DFT results

ordered Sn0.25Ge0.25Si0.5O2 [No. 71], -2% [100] uniaxial strain / LAK / effective mass of electrons 0.35 mₑ
ordered W0.5Mo0.5O3 [No. 25] / PBE+rVV10L+U (remark: doubtful) / effective mass of electrons 0.25 mₑ
CdTeMoO6, freestanding sheet, +1% equibiaxial in-plane strain / LDA / effective mass of electrons 1.06 mₑ
MgO / r2SCAN / effective mass of electrons 0.37 mₑ
TiSi2C3 [No. 156] / LDA (remark: doubtful) / effective mass of electrons 1.04 mₑ
NaLi7O4 [Cm] / rev-vdW-DF2 / effective mass of electrons 0.66 mₑ
Rb4Si2GeCS2 [Cm], +2.4% uniaxial strain along [100], other dimensions held / GLLB-SC / effective mass of electrons 0.82 mₑ
SnSi4Ge5 [I-4], +1% uniaxial strain along [001], other dimensions held / PBEsol / effective mass of electrons 0.26 mₑ